Computed values

Q: What does DFT (r2SCAN) give for a (001) slab of AlPt₂ [Pnma]?
A: The surface energy is 1.79 J/m2.

Q: What does hybrid DFT (HSE06) give for SrB₅C₂N₂H₃ [P1]?
A: The computed least direct gap is 3.31 eV, the computed band gap with spin-orbit coupling is 3.14 eV, the density is 2.67 g/cm³ and the energy above competing phases is 49 meV/atom.

Task: estimate the r²SCAN+rVV10 result for BaSb₂Te₄ [R-3m].
Answer: net moment 0.00 μB/atom

Q: What does DFT (r2SCAN) give for AlCu₄Sc [F-43m]?
A: The density is 6.62 g/cm³, the energy above competing phases is -6 meV/atom, the cohesive energy is 4.17 eV/atom and the states at Fermi level is 0.12 per eV per atom.

Task: estimate the r²SCAN+rVV10 result for a (111) slab of ZnCu₂Pt [P4/mmm].
Answer: work function 5.00 eV

Task: estimate the DFT (r2SCAN) result for SnPtGe [R-3m].
Answer: volume 21.0 Å³/atom

Task: estimate the DFT (r2SCAN) result for Au₂Mg₄O₃ [P-3m1].
Answer: density 8.21 g/cm³, energy above competing phases 118 meV/atom, cohesive energy 4.49 eV/atom and states at Fermi level 0.10 per eV per atom

Task: estimate the band alignment in G0W0 (on r²SCAN's bands) result for the (110) surface of CaCdGe2N4 [I-4] (against: water) (remark: from the mean of two faces 1.3 eV apart).
Answer: ionisation energy by G0W0 6.29 eV, electron affinity by G0W0 3.47 eV, margin for making hydrogen at pH 7 by G0W0 0.55 eV, margin for making oxygen at pH 7 by G0W0 1.03 eV and limiting margin for splitting neutral water by G0W0 at the most stable face 0.55 eV

Task: estimate the DFT (r2SCAN) result for K₂N₂O₅ [Pmc2₁].
Answer: depth of the self-trapped hole's level 3.08 eV and hole self-trapping energy 1.44 eV

Q: What does DFT (r2SCAN) give for a (110) slab of Zn₈Ni₂Li₃ [I-43m] (spin-paired calculation)?
A: The surface energy is 1.03 J/m2.

Q: What does DFT (r2SCAN) give for Hf₆O₁₄C [P-1]?
A: The volume is 11.5 Å³/atom.

Task: estimate the DFT (r2SCAN) result for the (100) surface of ramsdellite TiO2 [Pnma].
Answer: surface energy 0.59 J/m2
Experimentally, TiO2 (rutile, P42/mnm) has a mean surface energy of 2.2 J/m² (calorimetry).